| Crystal | Space group | Case | Functional | Remark | ΔE_sub [eV] |
|---|---|---|---|---|---|
| LaY2In3 | P4/mmm | Ge_In (14-fold site), 1 out of 12 | MACE-MPA-0 (machine-learned potential) | - | -0.01 |
| WSi2C3 | P3m1 | B_C (next to 4 Si), 1 out of 12 | r²SCAN | - | 1.52 |
| Ti3TaGa2C2 | P3m1 | Cl_C (next to 6 Ti), 1 out of 8 | r²SCAN | doubtful | 1.80 |
| Pt6AgIn | P4/mmm | Ni_Ag, 1 out of 4 | AM05 | doubtful: it includes the strain energy of another functional's geometry | -0.33 |